Crystal; Space group; System; Functional; Remark; Result
CaLaMo2O8; No. 82; -; r2SCAN+U and HSE06; -; elastic constant (C16) 28.5 GPa
Cs5TlCl6; C2/m; -; r2SCAN+rVV10; -; isochoric specific heat at 298 K 0.272 J/(g K)
Sr3Ca5Te8; No. 166; -; r2SCAN and r2SCAN+rVV10; -; highest polar longitudinal frequency 219 cm-1
Mg2Sn2As3P; No. 5; -; r2SCAN and r2SCAN+rVV10; -; static dielectric constant 12
CaPtTeO6; P312; holes; HSE06+SOC; The holes are so heavy that they may hop rather than move in bands, which the calculation assumes; "Seebeck coefficient at 600 K (doping 1e+18 per cm³) 836 μV/K; Seebeck coefficient at 600 K (doping 1e+19 per cm³) 637 μV/K; Seebeck coefficient at 600 K (doping 1e+20 per cm³) 439 μV/K; Seebeck coefficient at 600 K (doping 1e+21 per cm³) 240 μV/K"
Cu2HgSiTe2Se2; No. 5; n-type carriers; HSE06+SOC; -; "Seebeck coefficient at 900 K (doping 1e+18 per cm³) -452 μV/K; Seebeck coefficient at 900 K (doping 1e+19 per cm³) -287 μV/K; Seebeck coefficient at 900 K (doping 1e+20 per cm³) -147 μV/K"
AuF3; No. 167; -; r2SCAN; -; "vibrational free energy (50 K) 38 meV/atom; vibrational free energy (100 K) 35 meV/atom; vibrational free energy (200 K) 17 meV/atom; vibrational free energy (298 K) -11 meV/atom; vibrational free energy (600 K) -138 meV/atom; vibrational free energy (1000 K) -364 meV/atom"
BaAlSi4O3N5; Cmc21; at 300 K; r2SCAN; -; "lattice thermal conductivity (a) 4.0 W/(m K); lattice thermal conductivity (b) 2.0 W/(m K); lattice thermal conductivity (c) 2.7 W/(m K)"
RhSF; No. 156; -; r2SCAN+rVV10 and r2SCAN; -; "largest longitudinal e 0.28 C/m²; largest longitudinal d 3.7 pC/N; largest shear d 4.9 pC/N; size of hydrostatic d 7.4 pC/N; largest longitudinal g 78.0 mV m/N; largest thickness coupling k2 3.6 %"
BaZnF4; No. 36; -; r2SCAN; -; calculated non-polar reference's band gap 5.22 eV
SrGa2Se4; No. 66; n-type carriers; r2SCAN+SOC; -; "Seebeck coefficient at 900 K (doping 1e+18 per cm³) -529 μV/K; Seebeck coefficient at 900 K (doping 1e+19 per cm³) -335 μV/K; Seebeck coefficient at 900 K (doping 1e+20 per cm³) -169 μV/K; Seebeck coefficient at 900 K (doping 1e+21 per cm³) -74 μV/K"
Ag3Sn2Si3P6; No. 217; -; r2SCAN; -; "largest longitudinal e 0.07 C/m²; largest longitudinal d 0.7 pC/N; largest shear d 1.2 pC/N; size of hydrostatic d 0.0 pC/N; largest longitudinal g 3.2 mV m/N; largest thickness coupling k2 0.0 %"